Calculated properties

Q: What does LDA give for a (001) slab of Sn<sub>2</sub>InNi<sub>8</sub> (#71) (16.4-Å-thick slab) (remark: doubtful: it includes the strain energy of another functional's geometry)?
A: The surface energy is 2.20 J/m².

Q: What does HSE06 give for a (11-20) slab of NiPtO<sub>2</sub> (#166) (7.1-Å-thick slab) (remark: not the ground state; doubtful: it includes the strain energy of another functional's geometry)?
A: The surface energy is 0.99 J/m².

Q: What does PET-MAD-S 1.6 (machine-learned potential) give for a (111) slab of AlY<sub>3</sub> (#221) (10.9-Å-thick slab)?
A: The surface energy is 1.14 J/m².

Task: estimate the HSEsol result for the (001) surface of Nb8Fe (Fmmm) (13.6 Å film) (remark: doubtful: it includes the strain energy of another functional's geometry).
Answer: surface energy 2.62 J/m²

Q: What does r2SCAN+D3(BJ)-ATM give for a (11-20) slab of ScLuY<sub>2</sub>O<sub>6</sub> (#187) (5.4-Å-thick slab)?
A: The surface energy is 1.60 J/m².

Task: estimate the PBEsol result for a (100) slab of Al<sub>2</sub>Au<sub>2</sub>Sr (#129) (6.7-Å-thick slab).
Answer: surface energy 1.03 J/m²

Task: estimate the HSE06 result for the (10-10) surface of Ti6BP2 (P-62m) (11.3 Å film) (remark: doubtful: it includes the strain energy of another functional's geometry).
Answer: surface energy 2.53 J/m²

Q: What does PET-MAD-S 1.6 (machine-learned potential) give for the (100) CaH4Pt surface (Immm) (thickness t = 3.9 Å)?
A: The surface energy is 0.41 J/m².

Q: What does r2SCAN give for the (10-11) surface of SrLa2 (P-3m1) (9.3 Å film)?
A: The surface energy is 0.62 J/m².

Task: estimate the HSE06 result for a (110) slab of PtRhMnMg (#216) (4.3-Å-thick slab) (remark: doubtful: it includes the strain energy of another functional's geometry).
Answer: surface energy 1.70 J/m²

Task: estimate the vdW-DF3-opt2 result for a (100) slab of Cu<sub>2</sub>Nb (#139) (4.1-Å-thick slab) (remark: doubtful: it includes the strain energy of another functional's geometry).
Answer: surface energy 2.31 J/m²

Task: estimate the PET-OMat-S+D3(BJ) (machine-learned potential) result for a (100) slab of SrBaSi (#62) (8.4-Å-thick slab).
Answer: surface energy 0.60 J/m²

Task: estimate the SevenNet-l3i5 (machine-learned potential) result for the (101) surface of Ba5Sr4Mg (P4/mmm) (17.2 Å film).
Answer: surface energy 0.13 J/m²

Task: estimate the r2SCAN+SOC result for the (101) surface of ZrTa5Nb4 (P4/mmm) (9.7 Å film) (remark: doubtful: it includes the strain energy of another functional's geometry).
Answer: surface energy 2.40 J/m²

Task: estimate the PET-OMat-S (machine-learned potential) result for a (010) slab of Al<sub>5</sub>Cu<sub>2</sub>CoRu (#44) (18.5-Å-thick slab).
Answer: surface energy 1.04 J/m²

Q: What does BEEF-vdW give for a (010) slab of FeF<sub>2</sub> (#60) (11.5-Å-thick slab) (remark: not the ground state; doubtful: it includes the strain energy of another functional's geometry)?
A: The surface energy is 0.72 J/m².

Task: estimate the r2SCAN result for the (100) surface of HfMoO4 (Cmmm) (10.0 Å film).
Answer: surface energy 1.28 J/m²

Q: What does HSE06 give for a (11-20) slab of AgPt<sub>3</sub> (#166) (5.5-Å-thick slab) (remark: doubtful: it includes the strain energy of another functional's geometry)?
A: The surface energy is 1.85 J/m².

Task: estimate the r2SCAN result for a (11-20) slab of NiPdCo<sub>2</sub> (#187) (6.4-Å-thick slab).
Answer: surface energy 1.92 J/m²

Q: What does SCAN+rVV10 give for a (110) slab of Rh<sub>2</sub>NbCa (#123) (11.1-Å-thick slab) (remark: doubtful: it includes the strain energy of another functional's geometry)?
A: The surface energy is 1.60 J/m².

Q: What does GAM give for a (11-20) slab of CaRbCO<sub>3</sub>F (#187) (12.8-Å-thick slab) (remark: doubtful: it includes the strain energy of another functional's geometry)?
A: The surface energy is 0.44 J/m².

Q: What does PBEsol give for a (100) slab of CuSbSe (#31) (3.8-Å-thick slab)?
A: The surface energy is 0.46 J/m².

Q: What does EAM (force field) give for the (010) surface of Ta3Pd (Cmmm) (11.0 Å film)?
A: The surface energy is 1.81 J/m².

Q: What does vdW-DF-cx give for a (100) slab of Ir<sub>2</sub>SrAs<sub>2</sub> (#139) (8.1-Å-thick slab) (remark: doubtful: it includes the strain energy of another functional's geometry)?
A: The surface energy is 1.17 J/m².

Q: What does r2SCAN give for a (110) slab of Nb<sub>2</sub>TaTiN<sub>4</sub> (#99) (8.6-Å-thick slab)?
A: The surface energy is 1.36 J/m².

Q: What does HSE06 give for the (110) surface of K2Li2SnTe4 (Fmm2) (8.6 Å film) (remark: doubtful: it includes the strain energy of another functional's geometry)?
A: The surface energy is 0.17 J/m².

Task: estimate the PET-OMat-S (machine-learned potential) result for a (010) slab of PdNaKS<sub>2</sub> (#36) (22.0-Å-thick slab).
Answer: surface energy 0.47 J/m²

Q: What does PBEsol give for a (010) slab of ZnMnF<sub>4</sub> (#14) (7.2-Å-thick slab) (remark: not the ground state)?
A: The surface energy is 0.50 J/m².

Task: estimate the PBEsol result for a (10-10) slab of W<sub>6</sub>Ta (#148) (3.4-Å-thick slab).
Answer: surface energy 3.68 J/m²

Q: What does HISS give for the (110) surface of TiPd (P4/mmm) (21.7 Å film) (remark: doubtful: it includes the strain energy of another functional's geometry)?
A: The surface energy is 1.93 J/m².

Task: estimate the PET-OMAD-S (machine-learned potential) result for a (100) slab of Zn<sub>2</sub>NBr (#33) (12.4-Å-thick slab).
Answer: surface energy 0.64 J/m²

Task: estimate the MACE-MPA-0 (machine-learned potential) result for the (110) surface of Co2NiCu2 (I4mm) (3.5 Å film).
Answer: surface energy 1.89 J/m²